Computed values

hybrid DFT (HSE06) gives O4 Pa2 S1 in Cmmm a computed least direct gap of 2.95 eV.
r²SCAN+D4 predicts that As1 Li1 S1 Te1 in Pm has a computed least direct gap of 0.58 eV.
r²SCAN+U gives F6 Fe1 Hf1 in Immm a computed least direct gap of 3.34 eV.
r²SCAN0 predicts that F6 Mg1 Ra2 in I4/mmm has a computed least direct gap of 9.99 eV, a density of 7.01 g/cm³ and an energy above competing phases of 1 meV/atom.